First-principles data

Rb2SiAs2 in Ibam / r2SCAN meta-GGA / calculated density 3.57 g/cm3 / energy relative to the most stable decomposition products -96 meV/atom / cohesive energy 2.96 eV/atom
tetragonal CsMg4P3 in P4/mmm / r2SCAN meta-GGA / calculated density 2.66 g/cm3 / energy relative to the most stable decomposition products -4 meV/atom / cohesive energy 3.02 eV/atom
Li3Nb12O31 in Pm / r2SCAN meta-GGA / calculated density 4.60 g/cm3 / energy relative to the most stable decomposition products 78 meV/atom / cohesive energy 6.48 eV/atom
trigonal HgP2 in P-3m1 / r2SCAN+D4 / calculated density 6.29 g/cm3 / energy relative to the most stable decomposition products 41 meV/atom
Ba3Se2S in P-3m1 / r2SCAN+rVV10 / calculated density 4.77 g/cm3 / energy relative to the most stable decomposition products 4 meV/atom / cohesive energy 4.94 eV/atom
beta-CrPO4 / r2SCAN+U / calculated density 3.94 g/cm3 / energy relative to the most stable decomposition products -36 meV/atom
cubic Ca4Al6O12S in I-43m / r2SCAN meta-GGA / calculated density 2.47 g/cm3 / energy relative to the most stable decomposition products 11 meV/atom / cohesive energy 6.15 eV/atom
WBe2 in Fd-3m / r2SCAN meta-GGA / calculated density 10.77 g/cm3 / energy relative to the most stable decomposition products -101 meV/atom / cohesive energy 5.51 eV/atom / N(E_F) 0.10 per eV per atom [experimental value: WBe2 (P63/mmc): density 10.744 g/cm³ (X-ray density)]
tetragonal Ca3LaSi8 in P-4m2 / r2SCAN meta-GGA / calculated density 3.20 g/cm3 / energy relative to the most stable decomposition products 10 meV/atom / cohesive energy 4.45 eV/atom / N(E_F) 0.27 per eV per atom
Sr2Ru3Ga in R-3m / r2SCAN meta-GGA / calculated density 7.79 g/cm3 / energy relative to the most stable decomposition products 223 meV/atom / cohesive energy 4.16 eV/atom / N(E_F) 0.60 per eV per atom
Ho6BiO12 in R-3 / r2SCAN meta-GGA / calculated density 8.88 g/cm3 / energy relative to the most stable decomposition products 15 meV/atom / N(E_F) 0.42 per eV per atom
orthorhombic In2Te2S in Imm2 / r2SCAN+rVV10 / calculated density 5.25 g/cm3 / energy relative to the most stable decomposition products 45 meV/atom / cohesive energy 3.17 eV/atom
rhombohedral Y6ZrO12 in R-3 / r2SCAN+rVV10 / calculated density 5.21 g/cm3 / cohesive energy 7.11 eV/atom
Ca3Rh4Ga4 in I-43m / r2SCAN meta-GGA / calculated density 6.15 g/cm3 / energy relative to the most stable decomposition products 31 meV/atom / cohesive energy 4.31 eV/atom / N(E_F) 0.32 per eV per atom
hexagonal Ti7Nb3Ga3Sb3 in P-62m / r2SCAN+rVV10 / calculated density 7.06 g/cm3 / energy relative to the most stable decomposition products 80 meV/atom / cohesive energy 5.02 eV/atom / N(E_F) 0.61 per eV per atom
tetragonal Fe5Ni7 in P4/mmm / r2SCAN meta-GGA / calculated density 8.64 g/cm3 / energy relative to the most stable decomposition products 2 meV/atom / cohesive energy 4.77 eV/atom / N(E_F) 0.53 per eV per atom
orthorhombic KSrVO4 in P2_12_12_1 / r2SCAN+rVV10 / calculated density 3.79 g/cm3 / energy relative to the most stable decomposition products -44 meV/atom / cohesive energy 5.67 eV/atom
Mg2RhGe in P63/mmc / r2SCAN meta-GGA / calculated density 5.38 g/cm3 / energy relative to the most stable decomposition products -8 meV/atom / cohesive energy 3.71 eV/atom / N(E_F) 0.23 per eV per atom
orthorhombic ZrVW in Imma / r2SCAN meta-GGA / calculated density 10.33 g/cm3 / energy relative to the most stable decomposition products 11 meV/atom / cohesive energy 6.18 eV/atom / N(E_F) 1.17 per eV per atom
trigonal Sc2Rh3Zn in P-3m1 / r2SCAN meta-GGA / calculated density 8.39 g/cm3 / energy relative to the most stable decomposition products -16 meV/atom / cohesive energy 5.23 eV/atom / N(E_F) 0.24 per eV per atom
trigonal Nd2O2Se in P-3m1 / HSE06+D3 / calculated density 7.05 g/cm3 / energy relative to the most stable decomposition products -121 meV/atom
AgGaSnS4 in I-4 / r2SCAN+rVV10 / calculated density 4.26 g/cm3 / energy relative to the most stable decomposition products 37 meV/atom / cohesive energy 3.68 eV/atom
Sr4TeSe3 in R3m / r2SCAN+rVV10 / calculated density 3.43 g/cm3 / energy relative to the most stable decomposition products 387 meV/atom / cohesive energy 4.21 eV/atom
rhombohedral Ni4AlSi3 in R3 / DFT (PBEsol) / calculated density 6.38 g/cm3 / energy relative to the most stable decomposition products 34 meV/atom / N(E_F) 0.30 per eV per atom
monoclinic CdZn2S3 in Cc / r2SCAN meta-GGA / calculated density 4.40 g/cm3 / energy relative to the most stable decomposition products 10 meV/atom / cohesive energy 3.06 eV/atom
HfMoSb4 in Cm / r2SCAN meta-GGA / calculated density 9.12 g/cm3 / energy relative to the most stable decomposition products -5 meV/atom / cohesive energy 3.93 eV/atom / N(E_F) 0.07 per eV per atom
orthorhombic Ti3Mo2Si3 in Amm2 / r2SCAN meta-GGA / calculated density 5.91 g/cm3 / energy relative to the most stable decomposition products 93 meV/atom / cohesive energy 5.54 eV/atom / N(E_F) 0.59 per eV per atom
tetragonal SrCeSi4 in I-4m2 / r2SCAN meta-GGA / calculated density 4.32 g/cm3 / energy relative to the most stable decomposition products 6 meV/atom / cohesive energy 4.62 eV/atom / N(E_F) 0.35 per eV per atom
tetragonal DyCuOSe in P4/nmm / r2SCAN meta-GGA / calculated density 8.20 g/cm3 / energy relative to the most stable decomposition products 10 meV/atom
Ti2In2N in P63/mmc / r2SCAN meta-GGA / calculated density 6.85 g/cm3 / energy relative to the most stable decomposition products 32 meV/atom / cohesive energy 4.73 eV/atom / N(E_F) 0.57 per eV per atom
antiperovskite Nd3TlC / r2SCAN meta-GGA / calculated density 8.00 g/cm3 / energy relative to the most stable decomposition products -18 meV/atom / N(E_F) 0.30 per eV per atom
trigonal Ca2YSe3 in P-3m1 / DFT (PBEsol) / calculated density 4.63 g/cm3 / energy relative to the most stable decomposition products 6 meV/atom / N(E_F) 0.23 per eV per atom